bare copper(111) versus amorphous SiO₂, OH coverage 4.1 nm⁻², initial uptake of isopropoxodimethylaluminium after the inhibitor bis(dimethylamino)dimethylsilane (100 Pa; a full layer wherever it stays), precursor pressure of 10 Pa
functional: transition-state theory on rev-vdW-DF2//r²SCAN+rVV10 (no better than guessing on published processes)
remark: this method missed its lab check on sticking probabilities; first steps on ideal surfaces, not a film's selectivity; one patch of a glass that a learned potential made; the limits are for a further step that takes 1 s or no time; the reference surface relaxed to a lower form; the slab has a lower form; this approach missed its lab check on selectivity; uptake on Cu(111) may be too high; uptake on SiO2 is rough
lower limit of log10 of the uptake rate on Cu(111) over that on SiO2 (250 °C): 2.2
upper limit of log10 of the uptake rate on Cu(111) over that on SiO2 (250 °C): 3.4